Calculated properties

YAg7F12 in P-1 by r2SCAN → electron band mass 25.00 mₑ
CuFe2F8·2H2O in C2/c by r²SCAN+U → electron band mass 18.00 mₑ
LaCeH2S2 in P-6m2 by r2SCAN → electron band mass 0.64 mₑ
Ni(CO3)(O2) in P1 by r²SCAN+U+rVV10 → electron band mass 21.00 mₑ
Li2CoFeO4 in Imma by r²SCAN+U → electron band mass 2.30 mₑ
Ca5SbP2 in I4/mcm by r²SCAN+rVV10 → electron band mass 0.58 mₑ
Fe3(AsO4)2(O2)4 in P-1 by r²SCAN+U → electron band mass 5.00 mₑ
Rb4PuO5 in I4/m by r2SCAN → electron band mass 37.00 mₑ
Fr3BiF7 in Cm by r2SCAN → electron band mass 6.20 mₑ